Simulation summary

hexagonal Cu3Fe3Sb2As [P-6, no. 174]
functional: PBEsol+DMFT
remark: not the ground state
largest lasting moment of a d shell in the paramagnet: 2.538 μB
largest instantaneous moment of a d shell: 2.721 μB

tetragonal Pt2TiZrSi2 [P-4m2, no. 115], ε_biax = -2.4% in the (100) plane
functional: PBEsol+DMFT
largest lasting moment of a d shell in the paramagnet: 0.049 μB
largest instantaneous moment of a d shell: 1.566 μB

cubic Ru3Si [Fm-3m, no. 225], at the lattice parameters of Fe3Si
functional: PBEsol+DMFT
largest lasting moment of a d shell in the paramagnet: 0.399 μB
largest instantaneous moment of a d shell: 1.541 μB
mass enhancement of the quasiparticles: 1.319

B11 TiAg [P4/nmm]
functional: PBEsol+DMFT
largest lasting moment of a d shell in the paramagnet: 0.086 μB
largest instantaneous moment of a d shell: 1.674 μB
mass enhancement of the quasiparticles: 1.131

orthorhombic iron monoboride [Cmcm, no. 63], ε_biax = +2.4% in the (001) plane
functional: PBEsol+DMFT
largest lasting moment of a d shell in the paramagnet: 1.083 μB
largest instantaneous moment of a d shell: 1.980 μB
mass enhancement of the quasiparticles: 2.936

tetragonal CuSrO2 [P4/mmm, no. 123], at the lattice parameters of SrAgO2
functional: PBEsol+DMFT
largest lasting moment of a d shell in the paramagnet: 0.040 μB
largest instantaneous moment of a d shell: 0.541 μB
mass enhancement of the quasiparticles: 1.040

trigonal VW3Si2C6 [P3m1, no. 156]
functional: PBEsol+DMFT
largest lasting moment of a d shell in the paramagnet: 0.223 μB
largest instantaneous moment of a d shell: 1.714 μB
mass enhancement of the quasiparticles: 1.070

B2 GaCo [Pm-3m, no. 221]
functional: PBEsol+DMFT
largest lasting moment of a d shell in the paramagnet: 0.210 μB
largest instantaneous moment of a d shell: 1.371 μB
mass enhancement of the quasiparticles: 1.482

tetragonal Mo4C3 [I4/mmm, no. 139]
functional: PBEsol+DMFT
largest lasting moment of a d shell in the paramagnet: 0.072 μB
largest instantaneous moment of a d shell: 1.743 μB
mass enhancement of the quasiparticles: 1.099

CuGa2S4 [I-4]
functional: PBEsol+DMFT
largest lasting moment of a d shell in the paramagnet: 0.013 μB
largest instantaneous moment of a d shell: 0.285 μB
mass enhancement of the quasiparticles: 1.001

cubic SnRhZrLi [F-43m, no. 216], ε_biax = -2.25% in the (001) plane
functional: PBEsol+DMFT
largest lasting moment of a d shell in the paramagnet: 0.000 μB
largest instantaneous moment of a d shell: 1.186 μB

tetragonal RuZr2Ta2 [I4/mmm, no. 139]
functional: PBEsol+DMFT
largest lasting moment of a d shell in the paramagnet: 0.102 μB
largest instantaneous moment of a d shell: 1.500 μB
mass enhancement of the quasiparticles: 1.018

tetragonal AlFe2Ge [P4/mmm, no. 123]
functional: PBEsol+DMFT
largest lasting moment of a d shell in the paramagnet: 0.261 μB
largest instantaneous moment of a d shell: 1.639 μB
mass enhancement of the quasiparticles: 1.420

3R-molybdenum disulfide [R3m, no. 160]
functional: PBEsol+DMFT
largest lasting moment of a d shell in the paramagnet: 0.006 μB
largest instantaneous moment of a d shell: 1.727 μB

triclinic copper metavanadate [P-1, no. 2], uniaxial [001] strain of -1%
functional: PBEsol+DMFT
largest lasting moment of a d shell in the paramagnet: 0.803 μB
largest instantaneous moment of a d shell: 0.933 μB

Ti2CO [P-3m1], on the lattice of Ti2CN
functional: PBEsol+DMFT
largest lasting moment of a d shell in the paramagnet: 0.293 μB
largest instantaneous moment of a d shell: 1.554 μB
mass enhancement of the quasiparticles: 1.297

Au2Ni4In2BC [I4/mmm]
functional: PBEsol+DMFT
largest lasting moment of a d shell in the paramagnet: 0.059 μB
largest instantaneous moment of a d shell: 1.008 μB
mass enhancement of the quasiparticles: 1.233

orthorhombic CuPSe [Pmn2_1, no. 31]
functional: PBEsol+DMFT
largest lasting moment of a d shell in the paramagnet: 0.016 μB
largest instantaneous moment of a d shell: 0.483 μB
mass enhancement of the quasiparticles: 1.007

hexagonal Ti2CP [P6_3/mmc, no. 194]
functional: PBEsol+DMFT
largest lasting moment of a d shell in the paramagnet: 0.082 μB
largest instantaneous moment of a d shell: 1.544 μB
mass enhancement of the quasiparticles: 1.107

MoPt [Pmma]
functional: PBEsol+DMFT
largest lasting moment of a d shell in the paramagnet: 0.097 μB
largest instantaneous moment of a d shell: 1.758 μB
mass enhancement of the quasiparticles: 1.085

Ta2Al5Co [Cmmm]
functional: PBEsol+DMFT
remark: not the ground state
largest lasting moment of a d shell in the paramagnet: 1.066 μB
largest instantaneous moment of a d shell: 1.698 μB
mass enhancement of the quasiparticles: 1.767

W2Co [I4/mcm]
functional: PBEsol+DMFT
largest lasting moment of a d shell in the paramagnet: 0.109 μB
largest instantaneous moment of a d shell: 1.457 μB
mass enhancement of the quasiparticles: 1.107

tetragonal RuCaO4 [I4_1/a, no. 88], ε_biax = +1% in the (001) plane
functional: PBEsol+DMFT
largest lasting moment of a d shell in the paramagnet: 1.248 μB
largest instantaneous moment of a d shell: 1.936 μB

TiCu2Ni2 [I4/mmm]
functional: PBEsol+DMFT
largest lasting moment of a d shell in the paramagnet: 0.279 μB
largest instantaneous moment of a d shell: 1.649 μB
mass enhancement of the quasiparticles: 1.496

cubic InRh2Cd [Fm-3m, no. 225]
functional: PBEsol+DMFT
largest lasting moment of a d shell in the paramagnet: 0.061 μB
largest instantaneous moment of a d shell: 1.116 μB
mass enhancement of the quasiparticles: 1.178

VGaO3 [R-3], on the lattice of VAlO3
functional: PBEsol+DMFT
largest lasting moment of a d shell in the paramagnet: 1.904 μB
largest instantaneous moment of a d shell: 2.134 μB

hexagonal InNi2Sb [P-6m2, no. 187]
functional: PBEsol+DMFT
largest lasting moment of a d shell in the paramagnet: 0.066 μB
largest instantaneous moment of a d shell: 0.975 μB
mass enhancement of the quasiparticles: 1.258

niobium, ε_biax = -2% in the (001) plane
functional: PBEsol+DMFT
largest lasting moment of a d shell in the paramagnet: 0.140 μB
largest instantaneous moment of a d shell: 1.741 μB
mass enhancement of the quasiparticles: 1.119

Ca4La4IrRu [I4/mmm]
functional: PBEsol+DMFT
largest lasting moment of a d shell in the paramagnet: 0.060 μB
largest instantaneous moment of a d shell: 1.412 μB
mass enhancement of the quasiparticles: 1.005

trigonal Cd3Ni2 [P-3m1, no. 164]
functional: PBEsol+DMFT
largest lasting moment of a d shell in the paramagnet: 0.076 μB
largest instantaneous moment of a d shell: 0.891 μB
mass enhancement of the quasiparticles: 1.298

WRu2Ni [P4/mmm], -1% uniaxial strain along [001]
functional: PBEsol+DMFT
largest lasting moment of a d shell in the paramagnet: 0.104 μB
largest instantaneous moment of a d shell: 1.526 μB
mass enhancement of the quasiparticles: 1.213

rhombohedral V2ZrC2 [R-3m, no. 166]
functional: PBEsol+DMFT
largest lasting moment of a d shell in the paramagnet: 0.095 μB
largest instantaneous moment of a d shell: 1.752 μB
mass enhancement of the quasiparticles: 1.186